Relaxed structures from a DFT study of P on S's site at the perfect screw dislocation in ZnS (F-43m)

They can include metastable forms and reference structures, such as a clean host or a free molecule. Learned potentials proposed many of the starting structures, and made any amorphous part.

The defect in the dipole's cell (PS287Zn288, charge -1), relaxed in r2SCAN:
576
Lattice="20.1315 -18.6379 1.9058 19.5898 18.6379 -1.9058 0 0 15.2456" pbc="T T T"
Zn 24.978 6.633 -0.658
Zn 13.957 9.652 -0.682
Zn 27.185 9.741 -0.748
S 18.351 8.919 -0.558
S 24.989 8.971 -0.604
S 13.946 11.986 -0.636
S 22.806 5.855 -0.543
Zn 18.391 6.545 -0.471
Zn 20.547 9.684 -0.496
S 20.549 12.034 -0.396
Zn 16.141 12.768 -0.436
Zn 22.738 12.827 -0.429
S 16.098 15.097 -0.189
S 22.697 15.163 -0.204
Zn 18.279 15.899 -0.132
S 1.878 -0.384 0.166
Zn 4.058 0.424 0.217
Zn 37.175 0.351 0.249
S 34.989 -0.455 0.336
Zn 11.924 -2.74 0.399
S 8.468 -0.349 0.41
S 4.029 2.749 0.444
S 29.669 -3.431 0.545
Zn 32.723 3.448 0.637
Zn 6.22 3.537 0.618
Zn 30.493 0.356 0.747
S 6.222 5.865 0.666
Zn 29.657 -5.764 0.781
S 30.516 2.683 0.84
S 32.715 5.785 0.785
Zn 8.433 6.612 0.886
Zn 10.637 9.717 0.949
Zn 28.293 6.613 1.021
Zn 9.796 -5.762 1.128
S 10.654 2.682 1.066
S 12.849 5.785 1.121
S 28.296 8.95 1.13
Zn 10.638 0.356 1.159
S 26.095 5.869 1.239
S 15.059 8.883 1.233
S 7.597 -6.556 1.308
Zn 12.871 3.449 1.268
Zn 26.068 3.542 1.288
Zn 15.076 6.541 1.28
Zn 23.867 9.74 1.32
S 9.81 -3.429 1.361
S 17.278 2.654 1.441
P 19.472 5.812 1.384
Zn 21.601 6.586 1.372
S 21.693 8.957 1.386
Zn 17.272 9.655 1.363
Zn 31.782 -2.743 1.507
S 28.329 -0.349 1.495
S 23.887 2.753 1.461
Zn 19.476 3.551 1.483
S 17.245 12.002 1.463
S 23.87 12.08 1.453
Zn 19.436 12.793 1.523
Zn 5.29 -2.667 1.636
S 15.122 -0.47 1.567
S 21.741 -0.395 1.738
Zn 17.31 0.35 1.653
Zn 23.911 0.436 1.687
Zn 21.575 15.931 1.732
S 19.392 15.128 1.751
S 19.664 -3.516 2.058
Zn 15.256 -2.765 2.072
Zn 21.848 -2.703 2.077
S 5.166 -0.358 2.105
S 38.3 -0.417 2.123
Zn 0.764 0.388 2.094
S 26.282 -3.45 2.224
Zn 19.748 -15.158 2.32
S 17.519 -6.64 2.346
Zn 19.709 -5.838 2.286
S 13.084 -3.561 2.31
Zn 28.45 -2.618 2.294
Zn 33.842 0.312 2.291
Zn 7.338 0.449 2.318
S 17.555 -15.956 2.367
S 19.743 -12.826 2.428
Zn 21.938 -12.029 2.44
S 21.941 -9.698 2.423
Zn 17.525 -8.967 2.446
S 24.133 -6.573 2.358
Zn 15.327 -12.084 2.532
Zn 24.139 -8.904 2.491
Zn 26.334 -5.785 2.471
S 31.666 -0.518 2.5
S 33.83 2.655 2.51
S 7.333 2.768 2.535
S 15.329 -9.753 2.578
Zn 13.107 -5.873 2.553
S 28.56 -9.69 2.681
S 30.763 -6.584 2.731
Zn 31.608 6.583 2.718
Zn 29.394 3.484 2.791
S 9.537 5.818 2.821
Zn 10.904 -8.919 2.864
Zn 9.54 3.483 2.926
S 29.407 5.819 2.897
S 11.739 8.918 2.885
S 10.905 -6.583 2.987
Zn 11.75 6.579 2.997
Zn 13.957 9.653 3.122
Zn 27.185 9.742 3.064
Zn 32.971 -5.875 3.164
Zn 6.476 -5.783 3.246
S 11.806 -0.52 3.217
S 13.969 2.653 3.206
S 27.195 2.769 3.18
S 16.143 5.788 3.219
Zn 18.397 6.559 3.226
Zn 24.978 6.635 3.165
S 24.989 8.973 3.209
S 13.947 11.987 3.175
Zn 16.181 3.463 3.309
S 22.806 5.855 3.279
S 18.349 8.929 3.293
Zn 20.549 9.688 3.283
S 32.945 -3.556 3.405
Zn 8.594 -2.618 3.421
Zn 13.987 0.318 3.421
Zn 27.193 0.453 3.397
S 20.595 2.691 3.412
Zn 22.761 3.533 3.361
S 20.55 12.036 3.416
Zn 16.141 12.768 3.37
Zn 22.739 12.828 3.378
S 6.425 -3.444 3.493
Zn 35.118 -2.763 3.641
S 18.442 -0.426 3.592
S 25.027 -0.359 3.61
Zn 20.63 0.391 3.627
S 16.099 15.097 3.622
S 22.698 15.163 3.608
Zn 18.279 15.9 3.679
Zn 18.551 -2.733 3.941
S 16.371 -3.547 3.997
S 22.969 -3.481 4.014
S 1.878 -0.384 3.978
Zn 4.058 0.424 4.029
Zn 25.15 -2.661 4.08
S 34.989 -0.455 4.147
Zn 37.175 0.351 4.06
S 20.861 -15.921 4.213
S 20.821 -6.606 4.205
Zn 16.41 -5.866 4.248
Zn 23.015 -5.806 4.241
Zn 11.924 -2.74 4.209
S 8.469 -0.347 4.221
Zn 16.437 -15.192 4.295
Zn 23.051 -15.122 4.259
S 23.048 -12.791 4.348
Zn 18.632 -12.065 4.34
S 18.635 -9.733 4.349
Zn 20.83 -8.935 4.322
S 4.029 2.749 4.255
S 16.436 -12.857 4.421
S 25.25 -9.671 4.413
S 14.22 -6.652 4.447
S 27.453 -6.559 4.409
S 29.669 -3.431 4.356
Zn 32.724 3.448 4.448
Zn 6.22 3.537 4.429
Zn 25.246 -12.003 4.463
Zn 14.22 -8.978 4.497
S 6.222 5.865 4.477
Zn 27.457 -8.897 4.559
Zn 29.657 -5.764 4.59
Zn 30.493 0.356 4.558
S 32.715 5.785 4.596
S 12.014 -9.72 4.739
S 30.517 2.683 4.651
Zn 8.432 6.612 4.696
Zn 28.298 6.614 4.834
Zn 10.635 9.718 4.758
Zn 9.797 -5.762 4.94
S 10.653 2.683 4.878
S 12.835 5.786 4.938
S 28.296 8.951 4.943
Zn 10.638 0.357 4.97
S 15.049 8.891 5.05
S 7.597 -6.556 5.12
Zn 12.87 3.45 5.076
Zn 26.075 3.54 5.099
S 26.1 5.867 5.057
Zn 15.049 6.553 5.091
Zn 23.859 9.727 5.126
S 9.811 -3.429 5.173
S 19.465 5.82 5.217
Zn 21.658 6.597 5.165
S 21.667 8.94 5.193
Zn 17.251 9.68 5.177
Zn 31.782 -2.743 5.316
S 28.33 -0.349 5.306
S 17.288 2.687 5.251
S 23.892 2.75 5.272
Zn 19.489 3.497 5.283
S 17.241 12.016 5.282
S 23.862 12.067 5.263
Zn 19.437 12.796 5.331
Zn 5.291 -2.667 5.447
S 15.132 -0.456 5.379
Zn 17.321 0.365 5.461
Zn 23.917 0.432 5.499
Zn 21.576 15.932 5.543
S 21.745 -0.395 5.556
S 19.392 15.129 5.563
S 19.665 -3.514 5.87
Zn 15.26 -2.757 5.883
Zn 21.85 -2.705 5.892
S 5.167 -0.358 5.917
S 38.301 -0.417 5.935
Zn 0.764 0.388 5.906
S 26.283 -3.45 6.034
Zn 19.748 -15.158 6.132
Zn 19.709 -5.837 6.098
S 13.088 -3.555 6.121
Zn 28.451 -2.618 6.105
Zn 33.843 0.312 6.101
Zn 7.338 0.449 6.129
S 17.556 -15.956 6.179
S 19.743 -12.826 6.239
S 21.941 -9.697 6.235
S 17.519 -6.638 6.158
S 24.133 -6.572 6.169
Zn 15.327 -12.084 6.343
Zn 21.938 -12.029 6.251
Zn 17.526 -8.966 6.258
Zn 24.139 -8.904 6.302
Zn 26.334 -5.786 6.282
S 31.667 -0.518 6.311
S 33.831 2.655 6.321
S 7.332 2.768 6.347
S 15.329 -9.752 6.39
Zn 13.109 -5.869 6.364
S 28.559 -9.689 6.492
S 30.763 -6.583 6.542
Zn 31.61 6.583 6.53
Zn 29.397 3.484 6.602
S 9.531 5.818 6.634
Zn 10.905 -8.917 6.675
Zn 9.539 3.483 6.738
S 29.409 5.818 6.71
S 11.733 8.92 6.698
S 10.907 -6.582 6.799
Zn 11.74 6.583 6.813
Zn 13.945 9.661 6.937
Zn 27.181 9.739 6.874
Zn 32.969 -5.873 6.973
S 11.809 -0.518 7.028
S 13.971 2.656 7.018
S 27.198 2.768 6.993
S 16.157 5.786 7.017
Zn 24.971 6.633 6.969
S 24.98 8.969 7.019
S 13.943 11.992 6.988
Zn 6.47 -5.79 7.057
Zn 16.176 3.453 7.132
S 22.78 5.849 7.084
Zn 18.363 6.573 7.095
S 18.356 8.913 7.088
Zn 20.555 9.694 7.104
S 32.945 -3.555 7.216
Zn 8.591 -2.62 7.233
Zn 13.989 0.317 7.234
Zn 27.197 0.452 7.21
S 20.592 2.717 7.22
Zn 22.779 3.52 7.172
S 20.548 12.033 7.227
Zn 16.135 12.776 7.187
Zn 22.74 12.826 7.19
S 6.422 -3.449 7.304
S 18.443 -0.417 7.402
S 25.03 -0.36 7.423
Zn 20.628 0.397 7.432
S 16.097 15.102 7.436
S 22.696 15.16 7.419
Zn 35.118 -2.762 7.451
Zn 18.279 15.9 7.49
S 16.373 -3.542 7.809
S 22.971 -3.481 7.827
Zn 18.553 -2.73 7.752
S 1.879 -0.384 7.789
Zn 4.058 0.424 7.84
Zn 25.153 -2.663 7.892
Zn 37.175 0.351 7.871
S 20.861 -15.921 8.025
S 20.822 -6.605 8.017
Zn 11.924 -2.74 8.021
S 34.989 -0.455 7.958
S 8.47 -0.349 8.032
Zn 16.438 -15.192 8.106
Zn 23.051 -15.122 8.07
Zn 20.83 -8.935 8.133
Zn 16.411 -5.863 8.059
Zn 23.016 -5.807 8.054
S 4.029 2.749 8.067
S 16.437 -12.857 8.232
S 23.048 -12.791 8.159
Zn 18.632 -12.064 8.152
S 18.635 -9.732 8.161
S 25.25 -9.671 8.224
S 27.453 -6.559 8.22
S 29.67 -3.431 8.167
Zn 6.22 3.536 8.241
Zn 25.246 -12.003 8.274
Zn 14.22 -8.977 8.309
S 14.221 -6.65 8.258
Zn 32.725 3.448 8.26
S 6.219 5.865 8.289
Zn 27.456 -8.896 8.37
Zn 29.657 -5.763 8.401
Zn 30.495 0.356 8.369
S 32.717 5.785 8.407
S 30.518 2.683 8.462
Zn 8.428 6.613 8.509
S 12.015 -9.719 8.55
Zn 28.292 6.612 8.643
Zn 10.631 9.72 8.572
S 10.655 2.684 8.689
S 12.844 5.787 8.744
Zn 9.794 -5.763 8.751
Zn 10.639 0.357 8.782
S 28.292 8.949 8.753
S 7.593 -6.559 8.931
Zn 12.87 3.45 8.891
Zn 26.078 3.539 8.91
S 26.088 5.866 8.862
Zn 15.054 6.555 8.903
S 15.05 8.89 8.856
Zn 23.863 9.728 8.942
S 9.81 -3.43 8.984
S 19.471 5.814 9.007
Zn 21.666 6.605 8.993
S 21.667 8.942 9.009
Zn 17.252 9.672 8.987
Zn 31.782 -2.742 9.128
S 28.332 -0.35 9.118
S 17.286 2.685 9.067
S 23.893 2.749 9.084
Zn 19.483 3.485 9.113
S 17.242 12.007 9.087
S 23.86 12.066 9.075
Zn 19.435 12.795 9.146
S 15.132 -0.455 9.192
Zn 5.29 -2.668 9.258
Zn 17.321 0.359 9.278
Zn 23.919 0.429 9.311
S 21.742 -0.387 9.362
S 19.391 15.127 9.374
Zn 21.575 15.931 9.355
S 19.665 -3.511 9.681
Zn 15.26 -2.757 9.696
Zn 21.849 -2.7 9.701
S 5.167 -0.36 9.728
S 38.301 -0.417 9.747
Zn 0.764 0.388 9.717
S 26.284 -3.451 9.846
Zn 19.748 -15.158 9.943
Zn 19.71 -5.835 9.909
S 13.087 -3.555 9.933
Zn 28.452 -2.619 9.918
Zn 33.842 0.313 9.912
Zn 7.338 0.448 9.941
S 17.556 -15.955 9.99
S 21.942 -9.698 10.046
S 17.52 -6.637 9.968
S 24.135 -6.575 9.98
S 19.744 -12.826 10.05
Zn 21.939 -12.029 10.063
Zn 17.526 -8.965 10.069
Zn 24.14 -8.906 10.113
Zn 26.335 -5.787 10.094
S 31.667 -0.517 10.122
S 33.831 2.655 10.133
Zn 15.329 -12.083 10.154
S 15.33 -9.752 10.201
Zn 13.108 -5.87 10.175
S 7.333 2.767 10.158
S 28.556 -9.689 10.304
Zn 31.609 6.582 10.34
S 30.76 -6.582 10.354
Zn 29.397 3.482 10.413
S 9.533 5.818 10.442
Zn 10.902 -8.919 10.486
Zn 9.539 3.482 10.55
S 29.408 5.818 10.516
S 11.734 8.919 10.506
S 10.905 -6.583 10.61
Zn 11.741 6.582 10.621
Zn 13.946 9.66 10.749
Zn 27.181 9.738 10.687
Zn 32.965 -5.871 10.787
S 11.808 -0.518 10.84
S 13.971 2.656 10.83
S 27.198 2.767 10.803
S 16.156 5.785 10.821
Zn 24.971 6.632 10.783
S 24.98 8.968 10.832
S 13.943 11.991 10.797
Zn 6.47 -5.791 10.869
S 22.779 5.849 10.897
Zn 18.362 6.572 10.905
S 18.356 8.911 10.892
Zn 20.554 9.693 10.928
S 32.944 -3.553 11.028
Zn 8.591 -2.622 11.045
Zn 13.988 0.317 11.049
Zn 27.197 0.451 11.02
S 20.591 2.717 11.033
Zn 16.176 3.453 10.956
Zn 22.778 3.52 10.988
S 20.547 12.033 11.039
Zn 16.134 12.776 10.994
Zn 22.739 12.826 11.005
S 6.422 -3.45 11.116
S 18.443 -0.417 11.216
S 25.03 -0.361 11.233
Zn 20.628 0.396 11.246
S 16.096 15.102 11.244
S 22.696 15.16 11.231
Zn 35.115 -2.758 11.264
Zn 18.278 15.9 11.302
S 16.373 -3.543 11.62
S 22.972 -3.485 11.633
Zn 18.553 -2.731 11.565
S 1.878 -0.385 11.6
Zn 25.152 -2.664 11.703
Zn 4.058 0.423 11.651
Zn 37.175 0.351 11.683
S 20.861 -15.921 11.836
S 20.822 -6.607 11.827
Zn 11.924 -2.74 11.833
S 34.988 -0.452 11.77
S 8.469 -0.35 11.844
Zn 16.438 -15.192 11.918
Zn 23.051 -15.122 11.882
Zn 20.83 -8.936 11.944
Zn 16.411 -5.864 11.87
Zn 23.016 -5.809 11.863
S 4.029 2.749 11.878
S 16.436 -12.857 12.044
S 23.048 -12.791 11.972
Zn 18.632 -12.065 11.963
S 18.635 -9.733 11.971
S 25.25 -9.672 12.037
S 27.452 -6.559 12.033
S 29.669 -3.431 11.98
Zn 25.245 -12.003 12.087
Zn 14.22 -8.977 12.12
S 14.221 -6.65 12.069
Zn 32.724 3.448 12.071
Zn 6.22 3.536 12.052
S 6.222 5.865 12.1
Zn 27.456 -8.897 12.184
Zn 29.656 -5.763 12.216
Zn 30.494 0.356 12.181
S 32.715 5.785 12.218
S 30.517 2.683 12.274
Zn 8.433 6.612 12.321
S 12.014 -9.72 12.36
Zn 10.635 9.717 12.386
S 10.653 2.682 12.499
S 12.836 5.785 12.549
Zn 28.297 6.612 12.452
Zn 9.794 -5.764 12.562
Zn 10.638 0.356 12.594
S 28.296 8.95 12.563
S 7.593 -6.559 12.742
Zn 12.869 3.449 12.706
Zn 26.075 3.538 12.721
S 26.099 5.866 12.666
Zn 15.048 6.551 12.716
S 15.05 8.889 12.662
S 9.81 -3.431 12.795
S 19.463 5.819 12.797
Zn 21.657 6.595 12.822
S 21.667 8.938 12.824
Zn 17.253 9.676 12.8
Zn 23.858 9.725 12.759
Zn 31.782 -2.743 12.941
S 28.33 -0.349 12.93
S 17.288 2.686 12.881
S 23.892 2.749 12.896
Zn 19.487 3.497 12.941
S 17.241 12.014 12.892
S 23.861 12.066 12.887
S 15.132 -0.457 13.003
Zn 19.435 12.794 12.96
Zn 5.29 -2.669 13.071
Zn 17.32 0.363 13.094
Zn 23.916 0.43 13.121
S 21.746 -0.401 13.165
S 19.391 15.128 13.185
Zn 21.575 15.932 13.167
S 19.665 -3.517 13.49
Zn 15.26 -2.758 13.508
Zn 21.85 -2.709 13.509
S 5.166 -0.36 13.539
Zn 0.764 0.388 13.529
S 38.301 -0.417 13.558
Zn 19.709 -5.839 13.72
S 13.087 -3.556 13.744
S 26.283 -3.45 13.658
Zn 28.45 -2.618 13.729
Zn 33.842 0.312 13.725
S 17.556 -15.955 13.802
Zn 19.748 -15.158 13.754
S 17.519 -6.64 13.779
S 24.133 -6.574 13.792
Zn 7.338 0.448 13.752
S 19.743 -12.826 13.862
Zn 21.938 -12.029 13.875
S 21.941 -9.698 13.857
Zn 17.525 -8.967 13.88
Zn 24.139 -8.905 13.925
Zn 26.334 -5.786 13.906
S 31.667 -0.518 13.934
S 33.83 2.655 13.945
Zn 15.327 -12.084 13.966
S 15.329 -9.753 14.012
Zn 13.108 -5.87 13.987
S 7.333 2.767 13.969
S 28.559 -9.69 14.116
S 30.763 -6.584 14.166
Zn 29.395 3.484 14.226
Zn 31.607 6.582 14.152
Zn 10.905 -8.918 14.297
S 9.537 5.817 14.255
S 29.407 5.819 14.33
S 11.739 8.917 14.319
S 10.906 -6.582 14.421
Zn 9.54 3.482 14.361
Zn 11.75 6.579 14.437
Zn 32.969 -5.874 14.601
S 11.806 -0.519 14.649
S 13.969 2.653 14.64
S 27.195 2.77 14.616
S 16.144 5.786 14.616
Zn 6.469 -5.791 14.681
S 32.944 -3.556 14.84
Zn 27.193 0.453 14.832
S 20.597 2.686 14.834
Zn 16.179 3.461 14.775
Zn 22.76 3.533 14.798
S 6.421 -3.45 14.927
Zn 8.59 -2.621 14.857
Zn 13.986 0.317 14.859
S 18.441 -0.429 15.025
S 25.027 -0.359 15.046
Zn 20.628 0.385 15.049
Zn 35.117 -2.763 15.076
S 16.371 -3.549 15.431
S 22.969 -3.483 15.447
Zn 18.552 -2.736 15.374
Zn 25.15 -2.661 15.514
S 20.861 -15.921 15.647
S 20.822 -6.607 15.639
Zn 16.437 -15.192 15.729
Zn 23.051 -15.122 15.693
Zn 16.41 -5.868 15.681
Zn 23.015 -5.807 15.676
S 23.048 -12.791 15.783
Zn 18.631 -12.065 15.774
S 18.634 -9.733 15.783
S 25.25 -9.671 15.848
Zn 20.829 -8.936 15.756
S 27.452 -6.559 15.843
S 16.435 -12.857 15.855
Zn 25.246 -12.003 15.898
Zn 14.219 -8.978 15.931
S 14.22 -6.652 15.881
Zn 27.457 -8.897 15.994
S 12.014 -9.72 16.172
